Simulation summary

CuGeO₃, nanosheet / HSE12 / CBM depth below vacuum: 4.12 eV
ordered Ga₀.₈₇₅Al₀.₁₂₅As (R3), Ti-for-Ga substitution (Ti_Ga) (site 3 of 3), 1 in 14 / TASK / total magnetization of the cell: 1 μB / highest spin moment of any atom: 0.826 μB
InTeS (P2₁/c), (110)-oriented surface, 8.4 Å film / DFT (PBEsol) / work function φ: 4.91 eV
CrGeO₄ (I4₁md), (110)-oriented surface, 8.8 Å film / r2SCAN+rVV10 / total magnetic moment per atom: 0.33 μB per atom
CsYbS₂ (R-3m), (11-20)-oriented surface, 4.0 Å film / hybrid DFT (HSE06) / average nearest-neighbor distance: 2.814 Å / extent of the slab's atomic coordinates along the surface normal: 2.877 Å / minimum nearest-neighbour distance: 2.549 Å
alpha-Ga₂O₃ (R-3c), (11-20)-oriented surface, 7.5 Å film / DFT (LDA) / IP: 7.46 eV
SrPd4Ag (F-43m), neutral Sr vacancy, 24-atom cell, from the pure elements / DFT (PBEsol) (remark: doubtful) / formation energy E_f: 4.28 eV
ordered Cd₀.₈Zn₀.₂S₀.₈Se₀.₂ (R3m), (11-20)-oriented surface, 8.2 Å film / hybrid DFT (HSE06) / CBM depth below vacuum: 3.89 eV
Ca3Pd2Ag (P4/mmm) / DFT (r2SCAN) / calculated band gap: 0.00 eV
NaMoO₂ (P-1), neutral O-site vacancy (V_O) (site 4 of 4), 32-atom cell, from the pure elements / hybrid DFT (HSE06) (remark: doubtful: it includes the strain energy of another functional's geometry) / formation energy E_f: 5.44 eV
Ti₆VSb₂ (P-62m) / mBEEF / DOS within ~0.4 eV of E_F: 1.000 states/eV per atom
WRuNiSi3 (R3m), (11-20) surface, 5.8 Å film / DFT (LDA) / DOS within ~0.2 eV of E_F: 0.755 states/eV per atom
Mg₂NiAu₄ (I4/mmm), neutral Ni on the Au site (Ni_Au), 28-atom cell, from the pure elements / DFT (PBEsol) / formation energy E_f: 0.68 eV
beta-W, substitutional Ag (Ag_W) (14-fold site), 6.25% Ag / DFT (r2SCAN) / lattice constant a: 5.057 Å / average of the 14 shortest interatomic distances from the doping site: 2.946 Å / relative change in mean atomic volume: 0.260 %
Zr₂AuC (P6₃/mmc), B-for-C substitution (B_C), 1 in 8 / SOGGA (remark: doubtful: it includes the strain energy of another functional's geometry) / energy of substitution: 0.91 eV
Zn2SiO4 (I-42m), (100) surface, 7.1 Å film / hybrid DFT (HSE06) / calculated minimum direct band gap: 4.534 eV; vs lab value: bulk Zn2SiO4 (willemite, R-3): band gap 5.4 eV
CoPtNi₂ (I4/mmm), (100)-oriented surface, 9.0 Å film / hybrid DFT (HSE06) / calculated band gap: 0.00 eV
In2S (P31m), (10-10) surface, 5.7 Å film / BEEF-vdW (remark: doubtful: it includes the strain energy of another functional's geometry) / surface energy per unit area: 0.20 J m⁻²
Cs2AgAuCl6 (I4/mmm), (100) surface, 7.2 Å film / DFT (PBEsol) / CBM depth below vacuum: 4.99 eV
Sc₂FePt, (110) slab, about 11 Å thick, with Cu for the outermost Fe / hybrid DFT (HSE06) / calculated band gap: 0.00 eV
AgSO₄ (I-4), (100)-oriented surface, 5.9 Å film / DFT (r2SCAN) / average nearest-neighbor distance: 1.598 Å / extent of the slab's atomic coordinates along the surface normal: 4.787 Å / minimum nearest-neighbour distance: 1.474 Å
TiSe₂ (R-3m), nanosheet, 2 layers / optB88-vdW / cleaving energy: 0.33 J m⁻²
Zr4AuIn3 (P4/mmm), neutral In vacancy (site 1 of 2), 32-atom cell, from the pure elements / DFT (r2SCAN) / formation energy E_f: 2.65 eV
Cs₂TcBr₆ (Fm-3m), (110)-oriented surface, 7.4 Å film / r2SCAN+SOC (remark: doubtful: the average over energy may be far from the value at the Fermi level itself, and can even change the other way) / DOS within ~0.2 eV of E_F: 1.415 states/eV per atom